Computed values

crystal & case & theory & remark & result \\
\hline
SiH3(NMe2) adsorbed on α-cristobalite SiO2(101) with 4.9 F per nm² & coverage 0.61 per nm², intact & ωB97M-V//r2SCAN+rVV10 & not checked against measurements & adsorbate binding energy E_b (more negative = stronger binding) -0.42 eV \\
GaCl3 adsorbed on bare bixbyite In2O3(111) & coverage 0.56 per nm², intact & r2SCAN+rVV10 & not checked against measurements; counts from the monomer, though the vapour can be largely dimers & adsorbate binding energy E_b (more negative = stronger binding) -2.87 eV \\
GaEt3 adsorbed on hydroxylated β-Ga2O3(010), with 5.8 terminal OH and 5.8 bridging OH per nm² & coverage 0.73 per nm², intact & ωB97M-V//r2SCAN+rVV10 & not checked against measurements & adsorbate binding energy E_b (more negative = stronger binding) -1.32 eV \\
CH3CH(CH3)CH3* on Al-terminated θ-CuAl2(001) & - & rev-vdW-DF2 & this method missed its lab check & adsorption energy ΔE_ads (exothermic negative) -0.35 eV; ΔE_form (ref. CH4(g) and H2(g)) 1.54 eV \\
NF3 on clean AlN(10-10) & coverage 1.08 per nm², intact & ωB97M-V//r2SCAN+rVV10 & not checked against measurements; at best metastable, as a reacted form is lower in r2SCAN+rVV10 & adsorbate binding energy E_b (more negative = stronger binding) -0.53 eV \\
SiCl(CH3)3 adsorbed on the Ir(111) surface & - & optB88-vdW//rev-vdW-DF2 & the same calculation in rev-vdW-DF2 missed its lab check & adsorption energy ΔE_ads (exothermic negative) -0.71 eV; energy of formation from CH4(g), SiH4(g), HCl(g) and H2(g) -1.09 eV \\
AlH3 adsorbed on the Cu(111) surface & - & rev-vdW-DF2 & this method missed its lab check; some starts fell apart, so it may be short-lived & adsorption energy ΔE_ads (exothermic negative) -1.79 eV; formation energy using bulk aluminum and the gas-phase H2 molecule as references -0.40 eV \\
WCl5/Ru(0001), clean surface & coverage 0.99 per nm², intact & r2SCAN+rVV10 & this method missed its lab check; at best metastable, as a reacted form is lower in r2SCAN+rVV10 & adsorbate binding energy E_b (more negative = stronger binding) -5.34 eV \\
Al(C2H5)F2 adsorbed on Al-terminated RuAl(100) & - & optB88-vdW//rev-vdW-DF2 & the same calculation in rev-vdW-DF2 missed its lab check & adsorption energy ΔE_ads (exothermic negative) -2.58 eV; formation energy relative to Al(s), CH4(g), HF(g) and H2(g) -4.13 eV \\
HMe-amd adsorbed on Rh(111) & HMe-amd: N,N'-dimethylacetamidine & RPBE//rev-vdW-DF2 & the same calculation in rev-vdW-DF2 missed its lab check & adsorption energy ΔE_ads (exothermic negative) -0.20 eV; E_form (ref. CH4(g), NH3(g), H2(g)) 5.12 eV \\
PH3 adsorbed at the bare (001) face of monoclinic HfO2 & coverage 0.95 per nm², intact & RPBE-D3//r2SCAN+rVV10 & not checked against measurements; the surface is metastable, as it has a lower form & adsorbate binding energy E_b (more negative = stronger binding) -0.73 eV \\
MoO2I2* on Al-precovered Mo(321), 5.4 Al nm⁻² & 1.11 nm² cell & optB88-vdW//rev-vdW-DF2 & the same calculation in rev-vdW-DF2 missed its lab check on clean surfaces; it may split as it lands & adsorption energy ΔE_ads (exothermic negative) -5.90 eV; weakening of adsorption relative to the clean surface (positive if weaker) 1.00 eV \\
Pt(MeCp)Me3 adsorbed on bare Ge(100), with buckled dimers (p(2×2)) & coverage 0.78 per nm², intact & r2SCAN+rVV10 & this method missed its lab check; partly dissociated, with a bond stretched by over 18%; at best metastable, as a reacted form is lower in r2SCAN+rVV10 & adsorbate binding energy E_b (more negative = stronger binding) -1.70 eV \\
CH3F on the Al/Ni-terminated (110) surface of NiAl & - & RPBE//rev-vdW-DF2 & the same calculation in rev-vdW-DF2 missed its lab check & adsorption energy ΔE_ads (exothermic negative) 0.10 eV; E_form (ref. CH4(g), HF(g), H2(g)) 1.31 eV \\
Ru(EtCp)2 adsorbed on fluorinated monoclinic ZrO2(-111), with 18.0 F per nm² & coverage 0.75 per nm², intact & RPBE-D3//r2SCAN+rVV10 & not checked against measurements; the surface is metastable, as it has a lower form & adsorbate binding energy E_b (more negative = stronger binding) -0.61 eV \\
tmeda adsorbed on Ni/Si-terminated NiSi(010) (axes b < a < c) & tmeda: tetramethylethylenediamine & r2SCAN+rVV10//rev-vdW-DF2 & the same calculation in rev-vdW-DF2 missed its lab check & adsorption energy ΔE_ads (exothermic negative) -1.88 eV; E_form (ref. CH4(g), NH3(g), H2(g)) 4.61 eV \\
CH3Cl adsorbed at the (011) face of IrSi with Si termination (axis convention b < a < c) & - & RPBE//rev-vdW-DF2 & the same calculation in rev-vdW-DF2 missed its lab check & adsorption energy ΔE_ads (exothermic negative) 0.06 eV; E_form (ref. CH4(g), HCl(g), H2(g)) 0.99 eV \\
BCl3 bound to hydroxylated α-Al2O3(0001), areal density of bridging OH 15.3/nm² & coverage 0.73 per nm², intact & RPA@PBEsol//r2SCAN+rVV10 & not checked against measurements; a bond of the surface opens & adsorbate binding energy E_b (more negative = stronger binding) -1.22 eV \\
BH2Br adsorbed on W(110) & - & optB88-vdW//rev-vdW-DF2 & the same calculation in rev-vdW-DF2 missed its lab check & adsorption energy ΔE_ads (exothermic negative) -2.91 eV; E_form (ref. BH3(g), HBr(g), H2(g)) -3.76 eV \\
CO adsorbed on the Si-terminated (10-11) surface of hexagonal MoSi2 & - & RPBE//rev-vdW-DF2 & the same calculation in rev-vdW-DF2 missed its lab check & adsorption energy ΔE_ads (exothermic negative) -0.96 eV; E_form (ref. CH4(g), H2O(g), H2(g)) 1.76 eV \\
NH3 on the Al/Rh-terminated (110) surface of RhAl & - & r2SCAN+rVV10//rev-vdW-DF2 & the same calculation in rev-vdW-DF2 missed its lab check & adsorption energy ΔE_ads (exothermic negative) -1.01 eV \\
NH3 on bare h-La2O3(0001) & coverage 0.83 per nm², intact & HSE06-D3//r2SCAN+rVV10 & - & adsorbate binding energy E_b (more negative = stronger binding) -0.70 eV \\
Si2Cl6 on 1 ML H-capped Si(110) (one H atop each top Si) & coverage 0.80 per nm², intact & r2SCAN+rVV10 & not checked against measurements & adsorbate binding energy E_b (more negative = stronger binding) -0.37 eV \\
C2H6 surface species on C54-TiSi2(131) with Si and Ti in the outermost layer (axis lengths a < b < c) & - & RPBE//rev-vdW-DF2 & the same calculation in rev-vdW-DF2 missed its lab check & adsorption energy ΔE_ads (exothermic negative) -0.05 eV; ΔE_form (ref. CH4(g) and H2(g)) 0.77 eV \\